Calculated properties

Q: What does DFT (r2SCAN) give for CaAg2Al2 (P4/nmm)?
A: The modulus of rigidity is 21.3 GPa, the modulus of elasticity is 58.0 GPa, the Poisson's coefficient ν is 0.36, the calculated density is 4.99 g/cm3, the bulk modulus is 68.8 GPa and the AU is 1.1.

Q: What does DFT (r2SCAN) give for Pt2TiGa (P63/mmc)?
A: The modulus of rigidity is 59.6 GPa, the modulus of elasticity is 163 GPa, the Poisson's coefficient ν is 0.36, the calculated density is 13.2 g/cm3, the bulk modulus is 200 GPa and the AU is 0.92.

Task: estimate the r2SCAN+rVV10 result for C12H14Cu3I3N4S (P-1).
Answer: modulus of rigidity 6.1 GPa, modulus of elasticity 16.1 GPa, Poisson's coefficient ν 0.33, calculated density 2.88 g/cm3, bulk modulus 14.6 GPa and AU 2.6

Q: What does DFT (r2SCAN) give for TaNi4Al5 (P4/mmm)?
A: The modulus of rigidity is 93.5 GPa, the modulus of elasticity is 238 GPa, the Poisson's coefficient ν is 0.27, the calculated density is 7.22 g/cm3, the bulk modulus is 176 GPa and the AU is 0.68.

Q: What does DFT (r2SCAN) give for MgZnTi2O6 (C2/c)?
A: The modulus of rigidity is 49.1 GPa, the modulus of elasticity is 129 GPa, the Poisson's coefficient ν is 0.31, the calculated density is 4.05 g/cm3, the bulk modulus is 110 GPa and the AU is 0.84.

Task: estimate the r2SCAN+U result for Sr2FeRhO6 (Fm-3m).
Answer: modulus of rigidity 91.7 GPa, modulus of elasticity 234 GPa, Poisson's coefficient ν 0.27, calculated density 5.92 g/cm3, bulk modulus 172 GPa and AU 0.01

Q: What does r2SCAN+U give for Sr3LaMn4O10 (Pm)?
A: The modulus of rigidity is 72.4 GPa, the modulus of elasticity is 180 GPa, the Poisson's coefficient ν is 0.24, the calculated density is 5.60 g/cm3, the bulk modulus is 115 GPa and the AU is 0.18.

Task: estimate the DFT (r2SCAN) result for YAg2SnS4 (P2/m).
Answer: modulus of rigidity 23.4 GPa, modulus of elasticity 63.4 GPa, Poisson's coefficient ν 0.35, calculated density 5.45 g/cm3, bulk modulus 70.2 GPa and AU 0.62

Q: What does DFT (r2SCAN) give for TiNi3Zn2 (P-3m1)?
A: The modulus of rigidity is 54.6 GPa, the modulus of elasticity is 148 GPa, the Poisson's coefficient ν is 0.36, the calculated density is 8.14 g/cm3, the bulk modulus is 173 GPa and the AU is 5.3.

Task: estimate the r2SCAN+rVV10 result for Y6Ir2Te3Se (C2/m).
Answer: modulus of rigidity 37.3 GPa, modulus of elasticity 95.3 GPa, Poisson's coefficient ν 0.28, calculated density 7.16 g/cm3, bulk modulus 71.4 GPa and AU 0.71

Task: estimate the DFT (r2SCAN) result for KEuW2O8 (C2/c).
Answer: modulus of rigidity 42.4 GPa, modulus of elasticity 110 GPa, Poisson's coefficient ν 0.30, calculated density 7.01 g/cm3, bulk modulus 90.5 GPa and AU 0.59

Task: estimate the DFT (r2SCAN) result for BaPd4P2 (Cmmm).
Answer: modulus of rigidity 22.6 GPa, modulus of elasticity 62.1 GPa, Poisson's coefficient ν 0.37, calculated density 7.72 g/cm3, bulk modulus 80.4 GPa and AU 4.7

Task: estimate the DFT (r2SCAN) result for Ir3GeB (P21/m).
Answer: modulus of rigidity 89.9 GPa, modulus of elasticity 243 GPa, Poisson's coefficient ν 0.35, calculated density 16.8 g/cm3, bulk modulus 271 GPa and AU 1.9

Q: What does DFT (r2SCAN) give for Y3NiGa2Al3 (P-62m)?
A: The modulus of rigidity is 71.0 GPa, the modulus of elasticity is 169 GPa, the Poisson's coefficient ν is 0.19, the calculated density is 5.18 g/cm3, the bulk modulus is 91.8 GPa and the AU is 0.32.

Q: What does DFT (r2SCAN) give for MgSnF4 (C2/c)?
A: The modulus of rigidity is 29.7 GPa, the modulus of elasticity is 78.5 GPa, the Poisson's coefficient ν is 0.32, the calculated density is 4.37 g/cm3, the bulk modulus is 70.6 GPa and the AU is 0.51.

Q: What does DFT (r2SCAN) give for SrRh4Sb12 (Im-3)?
A: The modulus of rigidity is 48.3 GPa, the modulus of elasticity is 123 GPa, the Poisson's coefficient ν is 0.28, the calculated density is 7.84 g/cm3, the bulk modulus is 92.3 GPa and the AU is 0.28.